First-principles data

Calculations on an ordered alloy with Sn substituting for 1 of 16 Ru atoms in ruthenium (space group P63/mmc) (neutral Ru15Sn cell of symmetry P-6m2, in tension along [0001], other stresses relaxed) with r2SCAN (remark: run without spin, though a magnetic state lies lower at the highest stress) yield a length of the most stretched Ru–Ru bond at 0% tensile strain of 2.647 angstrom, a length of the most stretched Ru–Ru bond at 1% tensile strain of 2.662 angstrom, a length of the most stretched Ru–Ru bond at 2.5% tensile strain of 2.685 angstrom, a length of the most stretched Ru–Ru bond at 5% tensile strain of 2.726 angstrom, a length of the most stretched Ru–Ru bond at 7.5% tensile strain of 2.779 angstrom and a length of the most stretched Ru–Ru bond at 8.8% tensile strain of 2.828 angstrom.